Task: estimate the r²SCAN result for a crystalline Ti3Ir/a-HfO2 stack, with 2 interfacial O atoms per nm² (remark: a learned potential made the glass; this method failed its lab check).
Answer: effective work function 3.632 eV

Task: estimate the r²SCAN result for a NiSi/a-Al2O3 stack (remark: a learned potential made the glass; this method failed a lab check: effective work function on HfO₂).
Answer: effective work function 4.419 eV

Q: What does r²SCAN give for a crystalline W3MoN4/a-HfO2 stack, with 2 interfacial O atoms per nm² (remark: a learned potential made the glass; this method failed its lab check)?
A: The effective work function is 4.355 eV.

Q: What does r²SCAN give for a NbZr/a-Al2O3 stack (remark: a learned potential made the glass; this method failed a lab check: effective work function on HfO₂)?
A: The effective work function is 3.786 eV.

Task: estimate the r²SCAN result for a crystalline Pd/a-HfSiO4 stack, with 7 interfacial O atoms per nm² (remark: a learned potential made the glass; this method failed its lab check).
Answer: effective work function 6.919 eV

Task: estimate the r²SCAN result for a Ba3Ru/a-Al2O3 stack (remark: a learned potential made the glass; this method failed a lab check: effective work function on HfO₂).
Answer: effective work function 3.268 eV

Q: What does r²SCAN give for a crystalline HfTi/a-Al2O3 stack, with 2 interfacial O atoms per nm² (remark: a learned potential made the glass; this method failed its lab check)?
A: The effective work function is 3.588 eV.

Task: estimate the r²SCAN result for a crystalline W3MoC4/a-Al2O3 stack, with 4.5 interfacial O atoms per nm² (remark: a learned potential made the glass; this method failed its lab check).
Answer: effective work function 5.790 eV